CrS2 (C2/m) | r²SCAN+rVV10 | E_f -0.86 eV/atom
PdBeLiBr5 (P21/m) | r²SCAN+rVV10 | E_f -0.97 eV/atom
Li2TiS3 (C2/m) | HSE06 | calculated smallest valence-to-conduction band separation at the same k-point 1.74 eV
CdBrF (R-3m) | HSE06 | calculated smallest valence-to-conduction band separation at the same k-point 3.72 eV
Ru2YSi2 (I4/mmm) | r2SCAN | E_f -0.97 eV/atom
Cu4Li2Na2S5 (I-4m2) | r2SCAN | transparency bandwidth above the lowest plasmon energy 0.43 eV | photon-energy span of the hyperbolic band 0.00 eV | chroma √(a*² + b*²) 16 | L* 40 | a* -15 | b* 7
AlCu2BSe4 (I-4) | the Wannier-Mott model (on r²SCAN's masses and permittivity) | Wannier-Mott exciton radius 32.9 Å | Wannier-Mott exciton binding energy 0.028 eV
Te2O5 (P21) | r2SCAN | effective hole mass m_h* along the direction of largest mass 8.71 m_0 | smallest direct gap between the top two valence bands near the band edge 0.53 eV | minimum CB to CB+1 separation ΔE_min around the CBM 2.07 eV
Hg5Cl4 (C2/m) | HSE06 | calculated E_gap 2.44 eV
Pa3LaO9 (P3m1) | r2SCAN | net magnetization 0.00 μB/atom
TiNb3W2O7 (Pmmm) | r2SCAN | E_f -1.98 eV/atom
HfC2N4 (C2/c) | r²SCAN, of the electrons alone, at long wavelengths | index of refraction 2.010 | linear birefringence 0.711
RbMoSbO6 (Ima2) | r2SCAN | E_f -1.97 eV/atom
TaSiAs (P4/nmm) | phonons alone in PBEsol, at 300 K | electron MFP at 300 K 9.4 nm
SnTi3H (P4/mmm) | r2SCAN | magnitude of the spin polarisation P at the Fermi energy 0.0 %
M′-TaSmO4 | HSE06 (remark: 4f levels left out) | calculated smallest valence-to-conduction band separation at the same k-point 6.02 eV | calculated band gap including spin-orbit coupling 5.57 eV [measured: TaSmO4 (C2/c): optical gap = 3.68 eV (diffuse reflectance)]
LuCrSe3 (R3c) | HSE06 | calculated smallest valence-to-conduction band separation at the same k-point 0.89 eV
GaInS2 (Pmn21) | r²SCAN+rVV10 (remark: without LO-TO splitting) | maximum zone-center phonon frequency (no LO-TO splitting) 373 1/cm
Ir5Mg2SiB2 (P4/mbm) | r2SCAN | calculated E_gap 0.00 eV
orthorhombic PtSi (Pnma) | r2SCAN | solar absorption efficiency of a flat surface 52 % | −Re(ε)/Im(ε) at a wavelength of 633 nm 0.00 | reflectivity R(λ = 633 nm) 40 % | visible light transmittance of a film 10 nm thick 32 % | polarization-dependent reflectance difference (633 nm) 5 points | intermediate-to-maximum principal plasma frequency ratio 0.99
AuLiAs2Te4 (C2/m) | r²SCAN+rVV10 | calculated E_gap 0.47 eV
IrMg2H3 (I-42m) | PBEsol | calculated density 6.13 g/cc | D(E_F) 0.17 per eV per atom
WO2I2 (Imm2) | r²SCAN+D4 | calculated density 6.29 g/cc | formation energy with respect to competing phases -28 meV atom⁻¹ [measured: WO2I2 (monoclinic): density = 6.39 g/cm³ (298 K)]
Ag2KAs (P4/nmm) | r2SCAN | calculated density 5.03 g/cc | formation energy with respect to competing phases -6 meV atom⁻¹
SnAl2GaLa2 (Imm2) | r2SCAN | atomic volume 25.7 A^3/atom
beta-KTe | r²SCAN+rVV10 | calculated density 3.41 g/cc | formation energy with respect to competing phases 17 meV atom⁻¹ | cohesive energy per atom 2.71 eV/atom
Sr2Ba (Immm) | anisotropic Eliashberg theory in PBEsol | anisotropic Eliashberg T_c 0.0 K
Sn2LiSb2 (R-3m) | isotropic Eliashberg theory in PBEsol | isotropic Eliashberg T_c 1.8 K
SnAgF5 (I-4) | r²SCAN+rVV10 | net magnetization 0.00 μB/atom
VP2 (C2/m) | PBEsol, at 300 K with vibrations | atomic volume at 300 K with phonon contributions (PBEsol) 13.36 A^3/atom
LuLaCs2S4 (P-3m1) | r²SCAN+rVV10 | E_f -2.13 eV/atom
FeLuB4 (Cmmm) | PBEsol | mean linear thermal expansion coefficient at 300 K (full QHA, PBEsol) 6.1 10⁻⁶/K | fraction of the positive contribution to thermal expansion canceled by modes with negative Grüneisen parameters at 300 K (PBEsol) 0.0 %